Calculated properties

* corundum (aluminium oxide), aluminum-site germanium adjacent to oxygen-site nitrogen (GeAl–NO), charge 0, atom: Al with 1 N at 1.85 Å and 5 O at 1.87 to 2.00 Å, 1.9 Å from the defect: HSE06 ΔSCF on r2SCAN geometries (remark: such values missed their lab check, which had only other elements) Al 2p core-level shift (CLS) referenced to the ideal bulk crystal -0.59 eV